Computed values

transition-state theory on r²SCAN+rVV10 gives the reaction O-H* + Ru(tmm)(CO)3 → O-Ru(CO)3(tmm·H)* (Ru(tmm)(CO)3 = tricarbonyl(trimethylenemethane)ruthenium) at a full inhibitor layer of 1,3-diisopropylimidazol-2-ylidene (bound by IiPr + H* → C9H17N2*; 0.7 per nm²) on a-SiO2 (4.1 OH/nm²) (cell footprint 1.45 nm², gas pressure set to 10 Pa) (remark: not checked against measurements; one patch of a glass that a learned potential made; the slab has a lower form; with estimated vibrations) an Arrhenius activation energy of the surface reaction starting from the adsorbed state at 250 °C of 1.01 eV, a log10 of the prefactor of the reaction from the adsorbed state in s⁻¹ at 250 °C of 12.7, a common logarithm of the forward reaction rate coefficient (per second, from the adsorbed state) at 250 °C of 2.9, a log kb (base 10, backward reaction, s⁻¹) at 250 °C of 2.4 and a log10 of the forward rate per site in s⁻¹ at 250 °C, ignoring the reverse reaction of -5.0. transition-state theory on r²SCAN+rVV10 predicts that the reaction [C4H9S]* + HfCp(OMe)3 → OMe* + [C4H9S]Hf(C5H5)(OMe)2 (HfCp(OMe)3 = (cyclopentadienyl)trimethoxohafnium) at a full inhibitor layer of butanethiol (bound by BuSH → C4H9S* + ½ H2; 6.1 per nm²), less one molecule per cell, on clean Cu(111) (cell footprint 1.48 nm², gas pressure set to 10 Pa) (remark: not checked against measurements; from a constrained structure, not a true saddle; with estimated vibrations) has an Arrhenius activation energy of the surface reaction starting from the adsorbed state at 250 °C of 3.04 eV, a log10 of the prefactor of the reaction from the adsorbed state in s⁻¹ at 250 °C of 10.5, a common logarithm of the forward reaction rate coefficient (per second, from the adsorbed state) at 250 °C of -18.8 and a log10 of the reactive sticking probability at 250 °C of -30.3. transition-state theory on optB88-vdW//r²SCAN+rVV10 predicts that the reaction Mo(CO)2(NO)* + H2 → Mo(CO)(NO)(H2)* + CO on β-Si3N4(0001) with 6.0 OH and 6.0 NH per nm², carrying the product of O-H* + Mo(MeCp)(CO)2(NO) → O-Mo(CO)2(NO)* + MeCpH (cell footprint 1.50 nm², gas pressure set to 10 Pa) (remark: not checked against measurements; a higher saddle may lie on the way; the precursor's own reaction is doubtful; the saddle may be that of another motion; the slab has a lower form) has an Arrhenius activation energy of the surface reaction starting from the adsorbed state at 250 °C of 1.31 eV, a common logarithm of the forward reaction rate coefficient (per second, from the adsorbed state) at 250 °C of 1.6, a log kb (base 10, backward reaction, s⁻¹) at 250 °C of 12.3 and a log10 of the reactive sticking probability at 250 °C of -12.9. transition-state theory on rev-vdW-DF2//r²SCAN+rVV10 predicts that the reaction CHO2* + H2 → HCOOH + H* at a full inhibitor layer of HCOOH (bound by HCOOH → CHO2* + ½ H2; 7.2 per nm²) on bare Mo(110) (1.54 nm² cell, gas at 10 Pa) (remark: r2SCAN+rVV10 missed its lab check on layers' densities and losses; a lower path may exist; the saddle may be that of another motion) has an Arrhenius activation energy of the surface reaction starting from the adsorbed state at 250 °C of 1.58 eV, a common logarithm of the forward reaction rate coefficient (per second, from the adsorbed state) at 250 °C of -3.9, a log kb (base 10, backward reaction, s⁻¹) at 250 °C of 4.7 and a log10 of the reactive sticking probability at 250 °C of -16.9. transition-state theory on r²SCAN+rVV10 gives the reaction Ru(cymene)(chd) → C16H21Ru* + H* (by C-H scission, and then H2O leaves to the gas, taking the surface's OH with it; Ru(cymene)(chd) = (1,3-cyclohexadiene)(p-cymene)ruthenium) on w-CoO(0001) with a bridging OH density of 5.7 × 10¹⁴ cm⁻² (Co native oxide model) (cell footprint 1.40 nm², gas pressure set to 10 Pa) (remark: this method missed its lab check on sticking probabilities; a lower path may exist; with estimated vibrations) an Arrhenius activation energy of the surface reaction starting from the adsorbed state at 250 °C of 1.22 eV, a log10 of the prefactor of the reaction from the adsorbed state in s⁻¹ at 250 °C of 12.2, a common logarithm of the forward reaction rate coefficient (per second, from the adsorbed state) at 250 °C of 0.4, a log kb (base 10, backward reaction, s⁻¹) at 250 °C of 8.4 and a log10 of the reactive sticking probability at 250 °C of -8.2. transition-state theory on optB88-vdW//r²SCAN+rVV10 predicts that the reaction Ru(chd)(CO)3 → Ru(chd)(CO)2* + CO* (Ru(chd)(CO)3 = tricarbonyl(1,3-cyclohexadiene)ruthenium) at a full inhibitor layer of 3-hexyne (bound by hexyne → C6H9* + ½ H2; 2.8 per nm²), less one molecule per cell, on bare (100) face of TiN (cell footprint 1.78 nm², gas pressure set to 10 Pa) (remark: not checked against measurements; from a constrained structure, not a true saddle; with estimated vibrations) has an Arrhenius activation energy of the surface reaction starting from the adsorbed state at 250 °C of 0.94 eV, a common logarithm of the forward reaction rate coefficient (per second, from the adsorbed state) at 250 °C of 4.0, a log kb (base 10, backward reaction, s⁻¹) at 250 °C of 11.4 and a log10 of the forward rate per site in s⁻¹ at 250 °C, ignoring the reverse reaction of -1.4. transition-state theory on rev-vdW-DF2//r²SCAN+rVV10 gives the reaction Ru(dmbd)(CO)3 → C9H9O3Ru* + H* (by C-H scission, on the surface's metal atoms; Ru(dmbd)(CO)3 = tricarbonyl(2,3-dimethylbutadiene)ruthenium) on clean c-TaN(100), distorted (cell footprint 1.54 nm², gas pressure set to 10 Pa) (remark: this method missed its lab check on sticking probabilities; a structure isn't fully relaxed; includes a rearrangement of the surface; its electronic state is in doubt; other bonds change too; the adsorbed molecule has a nearly broken bond; the ideal slab's distortion is peculiar to this cell; with estimated vibrations) an Arrhenius activation energy of the surface reaction starting from the adsorbed state at 250 °C of 0.80 eV and a common logarithm of the forward reaction rate coefficient (per second, from the adsorbed state) at 250 °C of 5.9. transition-state theory on r²SCAN+rVV10 gives the reaction C6H5* + H2O → C6H6 + OH* at a full inhibitor layer of C6H6 (bound by C6H6 → C6H5* + ½ H2; 2.7 per nm²) on clean W(110) (cell footprint 1.48 nm², gas pressure set to 10 Pa) (remark: this method missed its lab check on layers' densities and losses; includes a rearrangement of the surface) an Arrhenius activation energy of the surface reaction starting from the adsorbed state at 250 °C of 0.02 eV, a log10 of the prefactor of the reaction from the adsorbed state in s⁻¹ at 250 °C of 12.8 and a common logarithm of the forward reaction rate coefficient (per second, from the adsorbed state) at 250 °C of 12.6. transition-state theory on r²SCAN+rVV10 gives the reaction Ru(acac)2(CO)2 → Ru(acac)2(CO)* + CO* (Ru(acac)2(CO)2 = bis(acetylacetonato)dicarbonylruthenium) at a full inhibitor layer of acetic acid (bound by AcOH → C2H3O2* + ½ H2; 7.6 per nm²), less one molecule per cell, on clean Ru(0001) (cell footprint 1.57 nm², gas pressure set to 10 Pa) (remark: not checked against measurements; a higher saddle may lie on the way; from a constrained structure, not a true saddle; the inhibitors move aside, over an unknown barrier; the top may be a constrained point on the way into the layer; with estimated vibrations) an Arrhenius activation energy of the surface reaction starting from the adsorbed state at 250 °C of 2.05 eV, a log10 of the prefactor of the reaction from the adsorbed state in s⁻¹ at 250 °C of 11.4, a common logarithm of the forward reaction rate coefficient (per second, from the adsorbed state) at 250 °C of -8.4, a log kb (base 10, backward reaction, s⁻¹) at 250 °C of 6.8 and a log10 of the forward rate per site in s⁻¹ at 250 °C, ignoring the reverse reaction of -15.0. transition-state theory on HSE06-D3(BJ)//r²SCAN+rVV10 gives the reaction O-H* + InMe3 → O-InMe2* + CH4 (InMe3 = trimethylindium) at a full inhibitor layer of butanethiol (bound by BuSH + OH* → C4H9S* + H2O; 3.3 per nm²), less one molecule per cell, on a-HfO2 (6.7 OH/nm²) (cell footprint 1.19 nm², gas pressure set to 10 Pa) (remark: not checked against measurements; one patch of a glass that a learned potential made; with estimated vibrations) an Arrhenius activation energy of the surface reaction starting from the adsorbed state at 250 °C of 0.82 eV, a common logarithm of the forward reaction rate coefficient (per second, from the adsorbed state) at 250 °C of 5.2, a log kb (base 10, backward reaction, s⁻¹) at 250 °C of -3.5, an activation energy from the local Arrhenius slope for gaseous product desorption at 250 °C of 0.07 eV, a base-10 logarithm of the product desorption rate constant in s⁻¹ at 250 °C of 12.2 and a log10 of the reactive sticking probability at 250 °C of -3.0. transition-state theory on optB88-vdW//r²SCAN+rVV10 gives the reaction Ru(tmm)(CO)3 → C7H5O3Ru* + H* (by C-H scission; Ru(tmm)(CO)3 = tricarbonyl(trimethylenemethane)ruthenium) at a full inhibitor layer of (dimethylamino)trimethylsilane (bound by SiMe3(NMe2) → SiC5H14N* + ½ H2; 2.0 per nm²), less one molecule per cell, on clean Rh(111) (cell footprint 0.99 nm², gas pressure set to 10 Pa) (remark: not checked against measurements; crowded by its periodic images; its electronic state is in doubt; r2SCAN+rVV10's magnetism here may be an artefact; with estimated vibrations) an Arrhenius activation energy of the surface reaction starting from the adsorbed state at 250 °C of 0.48 eV and a common logarithm of the forward reaction rate coefficient (per second, from the adsorbed state) at 250 °C of 8.5. transition-state theory on r²SCAN+rVV10 predicts that the reaction Ru(tmm)(CO)3 → C7H5O3Ru* + H* (by C-H scission; Ru(tmm)(CO)3 = tricarbonyl(trimethylenemethane)ruthenium) at a full inhibitor layer of pyridine (bound by pyridine → C5H4N* + ½ H2; 4.2 per nm²), less one molecule per cell, on bare Pt(111) (1.67 nm² cell, gas at 10 Pa) (remark: not checked against measurements; from a constrained structure, not a true saddle; the inhibitors move aside, over an unknown barrier; the rate leaves out the wait in a deeper state, so may be far too fast; the top may be a constrained point on the way into the layer; with estimated vibrations) has an Arrhenius activation energy of the surface reaction starting from the adsorbed state at 250 °C of 0.60 eV, a log10 of the prefactor of the reaction from the adsorbed state in s⁻¹ at 250 °C of 12.1, a common logarithm of the forward reaction rate coefficient (per second, from the adsorbed state) at 250 °C of 6.3, a log kb (base 10, backward reaction, s⁻¹) at 250 °C of -6.4 and a log10 of the reactive sticking probability at 250 °C of -6.4. transition-state theory on rev-vdW-DF2//r²SCAN+rVV10 predicts that the reaction Co(C5H5)* + H2 → CoH* + CpH on Cu2O(100) with 5.6 bridging OH per nm² (a model of copper's native oxide), carrying the product of O-H* + CoCp2 → O-Co(C5H5)* + CpH (cell footprint 1.43 nm², gas pressure set to 10 Pa) (remark: not checked against measurements; a bond of the adsorbed molecule is much longer than in the gas; a spin crossing wasn't calculated; the precursor's own reaction is doubtful) has an Arrhenius activation energy of the surface reaction starting from the adsorbed state at 250 °C of 0.55 eV and a common logarithm of the forward reaction rate coefficient (per second, from the adsorbed state) at 250 °C of 7.4. transition-state theory on HSE06-D3(BJ)//r²SCAN+rVV10 predicts that the reaction MoO2Br* + H2 → MoHO2* + HBr on amorphous TiO2 with 4.1 OH per nm², carrying the product of O-H* + MoO2Br2 → O-MoO2Br* + HBr (cell footprint 1.46 nm², gas pressure set to 10 Pa) (remark: not checked against measurements; one patch of a glass that a learned potential made; the precursor's own reaction is doubtful) has an Arrhenius activation energy of the surface reaction starting from the adsorbed state at 250 °C of 1.25 eV, a common logarithm of the forward reaction rate coefficient (per second, from the adsorbed state) at 250 °C of -2.3, a log kb (base 10, backward reaction, s⁻¹) at 250 °C of 7.1, an activation energy from the local Arrhenius slope for gaseous product desorption at 250 °C of 0.39 eV, a base-10 logarithm of the product desorption rate constant in s⁻¹ at 250 °C of 11.2 and a log10 of the reactive sticking probability at 250 °C of -14.5. transition-state theory on ωB97M-V//r²SCAN+rVV10 predicts that the reaction butanal → butanal* (bound by its C and its O, with one of the surface's OH pulled off it and onto the C in the product's settled form) on amorphous Al2O3 with 7.2 OH per nm² (1.11 nm² cell, gas at 10 Pa) (remark: r2SCAN+rVV10 missed its lab check on sticking probabilities; includes a surface proton's move; one patch of a glass that a learned potential made; the slab has a lower form) has an Arrhenius activation energy of the surface reaction starting from the adsorbed state at 250 °C of 1.55 eV, a common logarithm of the forward reaction rate coefficient (per second, from the adsorbed state) at 250 °C of -3.3 and a log10 of the forward rate per site in s⁻¹ at 250 °C, ignoring the reverse reaction of -6.4. transition-state theory on r²SCAN+rVV10 predicts that the reaction MoO2Br* + H2 → MoHO2* + HBr on AlN(0001) with its topmost Al atoms 75% NH2-capped and 25% NH3-capped, following MoO2Br2 chemisorption via N-H* + MoO2Br2 → N-MoO2Br* + HBr (cell footprint 1.00 nm², gas pressure set to 10 Pa) (remark: not checked against measurements; an unconfirmed saddle; the polar slab has an unscreened field; the precursor's own reaction is doubtful; with estimated vibrations) has an Arrhenius activation energy of the surface reaction starting from the adsorbed state at 250 °C of 1.49 eV, a log10 of the prefactor of the reaction from the adsorbed state in s⁻¹ at 250 °C of 11.6, a common logarithm of the forward reaction rate coefficient (per second, from the adsorbed state) at 250 °C of -2.7 and a log10 of the reactive sticking probability at 250 °C of -15.5.